LuCo3B2 (space group P6/mmm) was studied in r2SCAN, where its lightness in the CIE L*a*b* color space equals 76, its a* coordinate in CIELAB color space equals 4, its yellowness (b*) equals 5 and its colour coordinate C* (CIELAB) equals 7.
Within r2SCAN, Pd2Pt8Zn (space group C2/m, #12) is found to have a lightness in the CIE L*a*b* color space of 89, an a* coordinate in CIELAB color space of 0.00, a yellowness (b*) of 4 and a colour coordinate C* (CIELAB) of 4.
Within r2SCAN, PdGeSe (space group Pca21, #29) is found to have a lightness in the CIE L*a*b* color space of 80, an a* coordinate in CIELAB color space of 0.00, a yellowness (b*) of 2 and a colour coordinate C* (CIELAB) of 2.
Hf2NiC (space group Cmcm, #63) was studied in r2SCAN, where its lightness in the CIE L*a*b* color space equals 75, its a* coordinate in CIELAB color space equals 0.00, its yellowness (b*) equals -1 and its colour coordinate C* (CIELAB) equals 1.
Within r2SCAN, ordered Ba0.75Sr0.25B6 (space group P4/mmm, #123) is found to have a lightness in the CIE L*a*b* color space of 63, an a* coordinate in CIELAB color space of 0.00, a yellowness (b*) of 1 and a colour coordinate C* (CIELAB) of 1.
Within r2SCAN, Ni5SiP (space group P4/mmm, #123) is found to have a lightness in the CIE L*a*b* color space of 81, an a* coordinate in CIELAB color space of -1, a yellowness (b*) of 5 and a colour coordinate C* (CIELAB) of 5.
Within r2SCAN, Ba2Au3GaAl4 (space group P-4m2, #115) is found to have a lightness in the CIE L*a*b* color space of 82, an a* coordinate in CIELAB color space of -3, a yellowness (b*) of 10 and a colour coordinate C* (CIELAB) of 10.
Within r2SCAN, CaAu8Sn3 (space group R3m) is found to have a lightness in the CIE L*a*b* color space of 83, an a* coordinate in CIELAB color space of 0.00, a yellowness (b*) of 5 and a colour coordinate C* (CIELAB) of 5.
Within r2SCAN, BaAuZn (space group C2/m, #12) is found to have a lightness in the CIE L*a*b* color space of 79, an a* coordinate in CIELAB color space of 1, a yellowness (b*) of 2 and a colour coordinate C* (CIELAB) of 3.
Within r2SCAN, Ca2Ag3Al5 (space group Ibam, #72) is found to have a lightness in the CIE L*a*b* color space of 79, an a* coordinate in CIELAB color space of 3, a yellowness (b*) of 8 and a colour coordinate C* (CIELAB) of 9.
HfTiMnFe (space group P4mm, #99) was studied in r2SCAN, where its lightness in the CIE L*a*b* color space equals 73, its a* coordinate in CIELAB color space equals 1, its yellowness (b*) equals -1 and its colour coordinate C* (CIELAB) equals 2.
Within r2SCAN, BaMg2Pd2Ga2 (space group R-3m, #166) is found to have a lightness in the CIE L*a*b* color space of 81, an a* coordinate in CIELAB color space of -2, a yellowness (b*) of 23 and a colour coordinate C* (CIELAB) of 23.
Within r2SCAN+rVV10, Bi3Se4 (space group C2/m) is found to have a lightness in the CIE L*a*b* color space of 76, an a* coordinate in CIELAB color space of -2, a yellowness (b*) of -3 and a colour coordinate C* (CIELAB) of 4.
Within r2SCAN, ThMgIr4 (space group F-43m, #216) is found to have a lightness in the CIE L*a*b* color space of 85, an a* coordinate in CIELAB color space of -6, a yellowness (b*) of 8 and a colour coordinate C* (CIELAB) of 10.
Within r2SCAN+rVV10, La4BiTeS2 (space group Imma, #74) is found to have a lightness in the CIE L*a*b* color space of 58, an a* coordinate in CIELAB color space of -2, a yellowness (b*) of -4 and a colour coordinate C* (CIELAB) of 5.
Sr2Au4GeSi3 (space group P-4m2, #115) was studied in r2SCAN, where its lightness in the CIE L*a*b* color space equals 77, its a* coordinate in CIELAB color space equals 2, its yellowness (b*) equals 7 and its colour coordinate C* (CIELAB) equals 7.